Task: estimate the r2SCAN ΔSCF on r2SCAN+rVV10 geometries result for a Cl atom (in Cl5W; bonded to W) of reacted WCl6 (split into Cl5W (on Rh) and Cl (on Rh)) on Rh(111) (clean surface) (coverage 1.01 per nm²) (remark: not checked against measurements; other products may be lower).
Answer: initial-state part of the Cl 2p3/2 shift (relative to Cl bonded to W in gaseous WCl6, after adding the adsorbate-free surface's work function) -1.16 eV

Task: estimate the r2SCAN ΔSCF on r2SCAN+rVV10 geometries result for a Cl atom (in Cl3Ge; bonded to Ge) of reacted GeCl4 (split into Cl3Ge (on Ir) and Cl (on Ir)) on Ir(111) (clean surface) (coverage 0.98 per nm²) (remark: not checked against measurements; other products may be lower).
Answer: initial-state part of the Cl 2p3/2 shift (relative to Cl bonded to Ge in gaseous GeCl4, after adding the adsorbate-free surface's work function) 0.04 eV

Task: estimate the r2SCAN ΔSCF on r2SCAN+rVV10 geometries result for a Cl atom (bonded to In) of intact adsorbed InCl3 on bare CoSi2(111), ending in a Si-Co-Si trilayer (coverage 0.91 per nm²) (remark: not checked against measurements; at best metastable, as a reacted form is lower).
Answer: initial-state part of the Cl 2p3/2 shift (relative to Cl bonded to In in gaseous InCl3, after adding the adsorbate-free surface's work function) -0.53 eV

Task: estimate the r2SCAN ΔSCF on r2SCAN+rVV10 geometries result for a Cl atom (bonded to Si) of intact adsorbed SiCl4 on bare Ru(0001) (coverage 0.99 per nm²) (remark: not checked against measurements; at best metastable, as a reacted form is lower).
Answer: initial-state part of the Cl 2p3/2 shift (relative to Cl bonded to Si in gaseous SiCl4, after adding the adsorbate-free surface's work function) 1.41 eV

Task: estimate the r2SCAN ΔSCF on r2SCAN+rVV10 geometries result for a Cl atom (in ClMoO2; bonded to Mo) of reacted MoO2Cl2 (split into ClMoO2 (on Ge and Si) and Cl (on Si)) on bare Si0.5Ge0.5(100), with buckled dimers (p(2×2)) (coverage 0.82 per nm²) (remark: not checked against measurements; one random arrangement of the alloy; other products may be lower).
Answer: initial-state part of the Cl 2p3/2 shift (relative to Cl bonded to Mo in gaseous MoO2Cl2) -0.24 eV

Task: estimate the r2SCAN ΔSCF on r2SCAN+rVV10 geometries result for a Cl atom (in ClZn; bonded to Zn) of reacted ZnCl2 (split into ClZn (on Cu) and Cl (on Cu)) on Cu(111) (clean surface) (coverage 1.14 per nm²) (remark: not checked against measurements; other products may be lower).
Answer: initial-state part of the Cl 2p3/2 shift (relative to Cl bonded to Zn in gaseous ZnCl2, after adding the adsorbate-free surface's work function) -1.35 eV

Task: estimate the r2SCAN ΔSCF on r2SCAN+rVV10 geometries result for a Cl atom (bonded to Hf; one of 2 alike) of intact adsorbed HfCl4 on bare Si(100) in the p(2×2) buckled-dimer reconstruction (coverage 0.85 per nm²) (remark: not checked against measurements; at best metastable, as a reacted form is lower).
Answer: initial-state part of the Cl 2p3/2 shift (relative to Cl bonded to Hf in gaseous HfCl4) -0.44 eV

Q: What does r2SCAN ΔSCF on r2SCAN+rVV10 geometries give for a Cl atom (bonded to Mo; accepting 2 H bonds from O; one of 4 alike) of intact adsorbed MoOCl4 on a-Al2O3 (7.2 OH/nm²) (coverage 0.90 per nm²) (remark: not checked against measurements; one small patch, and a learned potential made the glass; the surface is metastable, as it has a lower form)?
A: The initial-state part of the Cl 2p3/2 shift (relative to Cl bonded to Mo in gaseous MoOCl4) is -0.79 eV.

Task: estimate the r2SCAN ΔSCF on r2SCAN+rVV10 geometries result for a Cl atom (bonded to Si; one of 5 alike) of intact adsorbed Si2Cl6 on bare (010) surface of NiSi (space group Pnma, b < a and b < c) (coverage 0.89 per nm²) (remark: not checked against measurements; the thin slab distorts; the surface is metastable, as it has a lower form; at best metastable, as a reacted form is lower).
Answer: initial-state part of the Cl 2p3/2 shift (relative to Cl bonded to Si in gaseous Si2Cl6, after adding the adsorbate-free surface's work function) 0.56 eV

Q: What does r2SCAN ΔSCF on r2SCAN+rVV10 geometries give for a Cl atom (bonded to W) of intact adsorbed WOCl4 on bare RuAl(110) (coverage 1.00 per nm²) (remark: not checked against measurements; at best metastable, as a reacted form is lower)?
A: The initial-state part of the Cl 2p3/2 shift (relative to Cl bonded to W in gaseous WOCl4, after adding the adsorbate-free surface's work function) is -1.36 eV.

Task: estimate the r2SCAN ΔSCF on r2SCAN+rVV10 geometries result for a Cl atom (bonded to Ti of the surface) of adsorbed atomic Cl on TiN(111) with a complete O monolayer at the would-be N positions and 1/3 ML of H bound to O (coverage 1.08 per nm²) (remark: not checked against measurements; an idealized termination; a bond of the surface opens).
Answer: initial-state part of the Cl 2p3/2 shift (relative to Cl bonded to H in gaseous HCl, after adding the adsorbate-free surface's work function) -0.98 eV

Q: What does r2SCAN ΔSCF on r2SCAN+rVV10 geometries give for a Cl atom (in ClMoO2; bonded to Mo) of the adsorbed product of the step O-H* + MoO2Cl2 → O-MoO2Cl* + HCl on Ge(100)-(2×1) with one OH and one H coadsorbed on each dimer in a non-alternating arrangement along the row (coverage 0.78 per nm²) (remark: not checked against measurements; the product may have lower forms)?
A: The initial-state part of the Cl 2p3/2 shift (relative to Cl bonded to Mo in gaseous MoO2Cl2) is -1.28 eV.